DFT results

crystal	method	remark	result
one adsorbed Ti atom on an Au(100) substrate	transition-state theory on r2SCAN+rVV10	this method missed its lab check on barriers; the adatom is metastable, as it's lower once it enters or rearranges the surface; functionals disagree on its spin; the prefactor is assumed, and may be tenfold off	Γex per path for adatom exchange with a surface atom at 25 °C 1.7e+10 s⁻¹; Γex per path for adatom exchange with a surface atom at 100 °C 5.4e+10 s⁻¹; Γex per path for adatom exchange with a surface atom at 250 °C 2e+11 s⁻¹
one adsorbed Al atom on an Mo(211) substrate	transition-state theory on r2SCAN+rVV10	this method missed its lab check on barriers; the slab's magnetism may be an artefact; the prefactor is assumed, and may be tenfold off	Γex per path for adatom exchange with a surface atom at 25 °C 1.4e-17 s⁻¹; Γex per path for adatom exchange with a surface atom at 100 °C 1.2e-11 s⁻¹; Γex per path for adatom exchange with a surface atom at 250 °C 6.8e-05 s⁻¹; Γex per path for adatom exchange with a surface atom at 400 °C 0.38 s⁻¹
one adsorbed Si atom on an Pd(100) substrate	transition-state theory on PBEsol	the same calculation in r2SCAN+rVV10 missed its lab check on barriers; the prefactor is assumed, and may be tenfold off	Γex per path for adatom exchange with a surface atom at 25 °C 1400 s⁻¹; Γex per path for adatom exchange with a surface atom at 100 °C 130000 s⁻¹; Γex per path for adatom exchange with a surface atom at 250 °C 2.2e+07 s⁻¹; Γex per path for adatom exchange with a surface atom at 400 °C 3.9e+08 s⁻¹
one adsorbed Mg atom on an Al(110) substrate	transition-state theory on RPBE with r2SCAN+rVV10's prefactor	the same calculation in r2SCAN+rVV10 missed its lab check on barriers; the prefactor is assumed, and may be tenfold off	Γex per path for adatom exchange with a surface atom at 25 °C 1.5e+08 s⁻¹; Γex per path for adatom exchange with a surface atom at 100 °C 1.2e+09 s⁻¹; Γex per path for adatom exchange with a surface atom at 250 °C 1.2e+10 s⁻¹; Γex per path for adatom exchange with a surface atom at 400 °C 4.2e+10 s⁻¹
a single Ge adatom on Ir(100)	transition-state theory on r2SCAN+rVV10	this method missed its lab check on barriers; the prefactor is assumed, and may be tenfold off	Γex per path for adatom exchange with a surface atom at 25 °C 3.6e-13 s⁻¹; Γex per path for adatom exchange with a surface atom at 100 °C 3.9e-08 s⁻¹; Γex per path for adatom exchange with a surface atom at 250 °C 0.022 s⁻¹; Γex per path for adatom exchange with a surface atom at 400 °C 33 s⁻¹
one adsorbed Ag atom on an Pt(100) substrate	transition-state theory on r2SCAN+rVV10	this method missed its lab check on barriers; the prefactor is assumed, and may be tenfold off	Γex per path for adatom exchange with a surface atom at 25 °C 0.0015 s⁻¹; Γex per path for adatom exchange with a surface atom at 100 °C 1.7 s⁻¹; Γex per path for adatom exchange with a surface atom at 250 °C 5200 s⁻¹; Γex per path for adatom exchange with a surface atom at 400 °C 450000 s⁻¹
single adatom of W on Cu(100) with one quarter of its top-layer sites taken by Mg	transition-state theory on PBEsol with r2SCAN+rVV10's prefactor	not checked against measurements; the adatom is metastable, as it's lower once it enters or rearranges the surface; functionals disagree on its spin; the added element's arrangement is assumed; the prefactor is assumed, and may be tenfold off	Γex per path for adatom exchange with a surface atom at 25 °C 860000 s⁻¹; Γex per path for adatom exchange with a surface atom at 100 °C 1.8e+07 s⁻¹; Γex per path for adatom exchange with a surface atom at 250 °C 5.6e+08 s⁻¹; Γex per path for adatom exchange with a surface atom at 400 °C 3.8e+09 s⁻¹